Crystal	Space group	System	Method	Remark	Result
disordered RuO$_{2}$/Ru(0001) with 3.8 OH nm⁻², a stand-in for ruthenium's native oxide	-	reaction O-H* + Ru(tmm)(CO)3 → O-Ru(CO)3(tmm·H)* (Ru(tmm)(CO)3 = tricarbonyl(trimethylenemethane)ruthenium) at a full inhibitor layer of aniline (bound by aniline + OH* → C6H6N* + H2O; 3.8 per nm²), less one molecule per cell,, A = 1.57 nm², P = 10 Pa	transition-state theory on r2SCAN+rVV10	not checked against measurements; one patch of a glass that a learned potential made; other bonds change too; the product can fall back, so it assumes a further step that takes 1 s; with estimated vibrations	log10 of the net turnover frequency in s⁻¹ at 150 °C, neglecting competing reactions -10.3; log10 of the net turnover frequency in s⁻¹ at 250 °C, neglecting competing reactions -11.0; log10 of the net turnover frequency in s⁻¹ at 350 °C, neglecting competing reactions -11.5
substitutional hydrogen on an oxygen site, H_O, in amorphous indium gallium zinc oxide (In:Ga:Zn = 1:3:2)	-	charge state +1, H bonded to two Ga atoms (1.72 and 1.74 Å), closest O 2.66 Å away from H	DFT-r2SCAN	a learned potential made the glass; this method's wavenumbers just missed their lab check	highest harmonic vibrational frequency of H 1564 cm⁻¹; net Bader charge of H -0.48 e
corundum (Al$_{2}$O$_{3}$)	-	(Zn$_{Al}$ + H$_{i}$) complex, charge 0, C1 symmetry, local vibrational mode: the 2nd highest of 3, a bend or wag of H across its bond to O	HSE06 at r2SCAN's lattice	-	harmonic vibrational frequency 1309 cm⁻¹
4H-SiC(0001):OH (1 OH per top Si)	-	band of the Si-O stretch of OH bonded to Si (mixed with the motion of the slab's own bonds; the higher in wavenumber of 2 such; one mode per cell), slab model with a cell area of 1.0 nm²	rev-vdW-DF2	an idealized termination	harmonic frequency 910 cm⁻¹
adsorbate-free anatase TiO$_{2}$(101)	-	ordered monolayer of the alcohol C18H38O (R-OH → RO* + H*, R = octadecyl, H* on a surface anion), molecular coverage 3.45 nm⁻², 2 per periodic cell	rev-vdW-DF2	this kind of calculation missed its lab check; such tilts were far too large; protons moved, so the layer isn't quite the equation's product	mean polar angle of the tail axes w.r.t. the surface normal 51.5 °
bare W(110)	-	H2 adsorbed on a full inhibitor layer of butanethiol (bound by BuSH → C4H9* + S* + ½ H2; 2.7 per nm²), 1.48 nm² cell	r2SCAN+rVV10	-	Δμ per cell on adsorption (positive for positive end outward) -0.01 e Å; work function change ΔΦ on adsorption 0.00 eV; zero-point vibrational energy correction to E$_{ads}$ 0.04 eV; harmonic-limit adsorption entropy at 250 °C, 1 bar -60 J/(mol K)
the reaction 2 MoOF4(g) + 3/2 N2H4(g) → Mo(s) + MoO2F2(g) + 3/2 N2(g) + 6 HF(g)	-	-	CCSD(T) with measured sublimation enthalpies	-	Δ$_{r}$H(298 K) -1.64 eV
monoclinic HfO2	P21/c	P on Hf's site, net spin 0 μB at charge +1 and 1 μB at charge 0, in a metastable form at charge +1	DFT-r2SCAN	one charge is never the lowest (negative U); one vibration describes it poorly; such values missed their lab check	dimensionless Huang–Rhys coupling constant S for the defect relaxing in charge state +1 from its charge 0 geometry 34; effective vibrational energy ħΩ of the charge +1 state along the +1/0 configuration coordinate 63 meV; effective vibrational energy ħΩ of the charge 0 state along the +1/0 configuration coordinate 32 meV
TiO$_{2}$ (rutile phase, 8-f.u. supercell, 1 Ti replaced with Zr)	-	(001) film, +2% epitaxial strain, C2 phase, parent rutile axes a ≤ b	DFT (LDA)	the same calculation in r2SCAN+rVV10 missed its lab check; functionals disagree on how polar it is; the cell is polar, so this may be a frozen ferroelectric's response; r2SCAN+rVV10 missed a lab check of how strain shifts anatase's soft mode; undoped rutile TiO2 comes out much too soft	polar soft-mode frequency ω$_{SM}$ along a 25 cm⁻¹; polar soft-mode frequency ω$_{SM}$ along b 25 cm⁻¹; soft-mode frequency ω$_{s}$ in the c direction 96 cm⁻¹; relative contribution of the soft mode to the lattice dielectric constant along a 0.63; soft-mode fraction of the ionic dielectric constant along b 0.63; fractional soft-mode contribution to ε$_{ion}$ along c 0.40
distorted cubic TaN(100) without adsorbates	-	Si atom (bonded to 4 H, and to N of the surface) of intact adsorbed SiH4, coverage 0.65 × 10¹⁴ cm⁻²	PBEsol ΔSCF on r2SCAN+rVV10 geometries	not checked against measurements; the thin slab distorts; the surface is metastable, as it has a lower form; the slab is probably too thin, so it may be 0.4 eV off; at best metastable, as a reacted form is lower	ΔBE(Si 2p3/2) vs. Si bonded to 4 H in gas-phase SiH$_{4}$, after adding the work function Φ of the adsorbate-free surface -2.23 eV
O-site Cl dopant in a-InGaZnO$_{4}$	-	charge -1, as a chloride ion, with two electrons trapped near it, with Cl bonded to Zn at 2.27 Å, Zn at 2.52 Å, Zn at 2.61 Å	DFT-r2SCAN	a learned potential made the glass	highest harmonic frequency from a partial Hessian of the defect atoms only 302 cm⁻¹; Bader charge of that Cl -0.68 e
Au on Pt's site beside a vacancy of Se in free-standing monolayer 1T-PtSe2	-	-	DFT-HSE06	depends on the cell's size; not checked against measurements	association energy for neutral pair from neutral constituents (energy cost of separating the pair) 1.03 eV